Within MACE-MPA-0 (machine-learned potential), rhombohedral Ba$_4$HfSn$_3$O$_{12}$ [No. 166] is found to have a volume of 15.7 Å³/atom.
CaSbF6 [R-3] was studied in r2SCAN, where its volume equals 19.6 Å³/atom.
Within PBEsol, tetragonal Pt$_3$PdNi$_4$ [No. 99] is found to have a volume of 12.8 Å³/atom.
Within PET-MAD-S 1.6 (machine-learned potential), monoclinic Hg$_4$Zn$_2$Se$_3$Te$_3$ [No. 8] is found to have a volume of 30.2 Å³/atom.